Calculated properties

Q: What does scalar-relativistic MP2 give for the He + Rb system (two neutral atoms in free space) (lowest-lying state found, measured from the free-atom dissociation limit) (remark: not checked against measurements)?
A: The pair potential V(r) at r = 0.7 Å is 77.06 eV, the pair potential V(r) at r = 0.8 Å is 51.49 eV, the pair potential V(r) at r = 0.9 Å is 36.01 eV, the pair potential V(r) at r = 1 Å is 25.85 eV, the pair potential V(r) at r = 1.1 Å is 18.73 eV and the pair potential V(r) at r = 1.2 Å is 13.55 eV.